First-principles data

stannite-type SnHgCu2Te4, tin-site bismuth, 1/4 substitution
functional: r2SCAN
calculated highest occupied to lowest unoccupied eigenvalue gap: 0.000 eV

Ti2La2SiO9 in C2/m
functional: HSE06
E_form: -3.39 eV/atom

RbUAuTe3 in Cmcm, (110) surface, 4.2 Å film
functional: r2SCAN
E_vac − E_VBM: 4.51 eV

Ir2FeMg in Fm-3m, neutral iron monovacancy, 32-atom host supercell
functional: r2SCAN
electronic density of states near the Fermi level (within about 0.4 eV): 0.627 states/eV per atom
electron spin polarization in an energy window around EF: 18.68 %
net spin magnetisation per cell: 29.76 μ_B
maximum atom-resolved spin moment: 3.414 μ_B